First-principles data

PBEsol (partly with r2SCAN force constants) + T-matrix and Boltzmann transport run on wurtzite GaN (space group P63mc), As on Ga's site, neutral, 1e20 defects/cm³ (remark: the same calculation in r2SCAN missed its lab check) finished: average rate of phonon scattering by defects at 1 THz = 0.23 ns⁻¹, average rate of phonon scattering by defects at 1.5 THz = 1.4 ns⁻¹, average rate of phonon scattering by defects at 2 THz = 6.9 ns⁻¹, average rate of phonon scattering by defects at 3 THz = 120 ns⁻¹, average rate of phonon scattering by defects at 4 THz = 64 ns⁻¹, average rate of phonon scattering by defects at 6 THz = 50 ns⁻¹
r2SCAN + T-matrix and Boltzmann transport run on 3C-GaP, In substituting for Ga, neutral defects at 1e20 cm⁻³ (remark: this method missed its lab check) finished: average rate of phonon scattering by defects at 0.5 THz = 0.0052 ns⁻¹, average rate of phonon scattering by defects at 1 THz = 0.12 ns⁻¹, average rate of phonon scattering by defects at 1.5 THz = 1.2 ns⁻¹, average rate of phonon scattering by defects at 2 THz = 16 ns⁻¹, average rate of phonon scattering by defects at 3 THz = 45 ns⁻¹